First-principles data

Calculations on CH3N(C)CH* → CH3NC* + CH* on Ru(0001) with harmonic transition-state theory on rev-vdW-DF2 (remark: this method missed its lab check on barriers) yield a log10(kf/s⁻¹) at 200 °C of 9.2, a log10(kf/s⁻¹) at 300 °C of 9.9, a log10(kf/s⁻¹) at 400 °C of 10.5 and a lg(k_rev/s⁻¹) at 300 °C, site-normalised, unit coverages of 2.3.
With rev-vdW-DF2, we obtain for Hf(HN(CH3)2)(NH) adsorbed on Hf/N-terminated HfN(100) (remark: this method missed its lab check; the program warned about an electronic state) an E_f (vs. Hf(s), CH4(g), NH3(g), H2(g)) of 0.61 eV.
Calculations on the gas-phase reaction Ir(MeCp)(chd) → Ir(cyclo[CH2CHCHCHCHCH])(MeCp) + H (chd: 1,3-cyclohexadiene) with a collision-limit estimate on PBE0-D3(BJ) with Lindemann falloff (remark: not checked against measurements) yield a log k upper limit (base 10, k in s⁻¹) at 300 °C and 100 Pa N2 of -15.6.
With DFT (PBEsol), we obtain for a single Cu vacancy on CuAl(20-1) (C2/m phase, Al/Cu termination) (ideal cut, cell with β = 125°) (remark: not checked against measurements; a lower form of the defect may exist; another, rearranged cut of this plane is lower; this ideal face wouldn't be stable in equilibrium) an E_f^eff at 300 °C (relative to stoichiometric bulk) of 0.22 eV.
Calculations on a Ga atom (bonded to 4 O; 3.85 Å from the defect) at an O vacancy holding one H (charge -1; as H on metal; the missing O was bonded to 2 In and 2 Zn; nearest metals In at 1.7 Å, Zn at 1.9 Å, Zn at 2.0 Å, Zn at 2.6 Å and Zn at 3.3 Å) in amorphous 1:1:2 indium-gallium-zinc oxide with r2SCAN meta-GGA (remark: such values missed their lab check; a learned potential made the glass; it may ionize in a larger cell; metals trap two of the electrons, and in HSE06 such forms are almost never as stable as charge +1; includes a lasting rearrangement of the glass) yield a C_Q (e²qQ/h) of ⁷¹Ga of 21.8 MHz and an asymmetry parameter of the nuclear quadrupole interaction of 0.51.
With a mean-field microkinetic model on r2SCAN+rVV10//rev-vdW-DF2 (worse than guessing on published processes), we obtain for thermal ALD of RuSi on Ru/Si-terminated CsCl-type RuSi(110) from Ru(C6H6)(chd), then SiH3CH3 (doses: 10 Pa for 2 s then 100 Pa for 10 s, with 5 s purges, chd: 1,3-cyclohexadiene) (remark: this model missed its lab check; growth from the precursor alone may be false; the model has no sink for the precursor's carbon, so any that stays limits growth; no growth of RuSi, with solid SiC favoured; that may be false, as this functional puts deposition too far uphill; not yet steady) a net per-cycle Ru growth at 200 °C of 0.00 atoms/nm², a net per-cycle Si growth at 200 °C of 0.00 atoms/nm², a net per-cycle Ru growth at 400 °C of 0.0076 atoms/nm² and a net per-cycle Si growth at 400 °C of 0.011 atoms/nm².
Calculations on AlH on Al/Ir-terminated IrAl(110) with rev-vdW-DF2 (remark: this method missed its lab check; some starts fell apart, so it may be short-lived) yield a formation energy with respect to solid Al and gas-phase H2 of -1.39 eV.
Calculations on *Al(N(CH3)2)3 + *CuI → *Al(N(CH3)2)3I + *Cu over θ-CuAl2(001) (Al-terminated) with RPBE//rev-vdW-DF2 (remark: this method puts whole depositions too far uphill; the surface itself rearranges) yield a reaction energy with each species adsorbed separately of 0.56 eV.
Calculations on C3H7NO3(aq) ⇌ H⁺(aq) + C3H6NO3⁻(aq) (ligand, in any protonation state: L-serinate) with LC-ωPBE-D3(BJ)/SMD//B3LYP-D4 with no outer waters and a literature proton hydration energy (remark: the same calculation in ωB97M-V/SMD missed its lab check; the method's mean absolute error on like measurements is 3.8 log units) yield a pKa (25 °C) of 12.3.
With HSE06 (relaxed in HSE06), we obtain for hydrogen interstitial in low-density a-InGaZnO4 with a density of 5.53 g cm⁻³ (168-atom sample no. 8) (remark: a learned potential made the glass; the activation energy is too high, to judge by measurements) a percolation barrier for migration, referenced to the deepest site, charge +1 of 1.57 eV.
With ωB97M-V//ωB97X-D3(BJ), we obtain for gaseous Ru(CO)(PMe3) (name: carbonyl(trimethylphosphine)ruthenium) (remark: not checked against measurements; spin-contaminated) an anion vertical electron detachment energy (VEDE) of 0.73 eV.
Calculations on interstitial chlorine in amorphous indium gallium zinc oxide (In:Ga:Zn = 1:3:2) (at a site where it rests at charge -1 as a chloride ion, with Cl bonded to Ga at 2.42 Å, In at 2.70 Å, Zn at 2.78 Å, Fermi level at the conduction band minimum, against ½Cl2) with HISS (remark: a learned potential made the glass; not checked against measurements; one site in one model) yield an E_f (q = -1) of -1.62 eV.
Calculations on the protolytic equilibrium [NbOF3(H2O)2] ⇌ [NbOF3(OH)(H2O)]⁻ + H⁺ in aqueous medium with ωB97M-V/C-PCM//B3LYP-D4 with no outer waters and a literature proton hydration energy (remark: the same calculation in ωB97M-V/SMD missed its lab check) yield a pKa (25 °C) of -2.0.
With r2SCAN-D4//ωB97X-D3(BJ), we obtain for gaseous NiF(acac) (name: (acetylacetonato)fluoronickel) (remark: not checked against measurements; an electronic state is unsure) a vertical ionization potential of 8.87 eV.
Calculations on the etch step (*Ge)GeF3 + HF(g) → *GeH + GeF4(g) (HF breaking the last Ge-Ge back bond; once the site has reacted with 2 HF) on Si0.5Ge0.5(100)-(2×1), with one H on each dimer atom (1.22 nm² cell) with HSE06-D3(BJ)//r2SCAN+rVV10 (remark: r2SCAN+rVV10 missed its lab check on barriers; a lower path may exist; one random arrangement of the alloy) yield an intrinsic activation energy (relative to the adsorbed reactant) of 2.28 eV, a TS energy relative to separated reactants of 1.92 eV and a barrier for the reverse step, starting from the adsorbed products of 1.74 eV.
With BEEF-vdW on rev-vdW-DF2 geometries, we obtain for an ordered monolayer of the thiol C12H26S (R-SH → RS* + H*, R = dodecyl, H* on a surface anion) on clean (111) facet of Cu2O (3.23 molecules per nm², 1 per cell) (remark: not checked against measurements; a non-stoichiometric surface may be more stable; includes a rearrangement of the surface) a reaction energy per molecule relative to the uncoated surface and gas-phase molecules (negative = favorable) of -2.28 eV.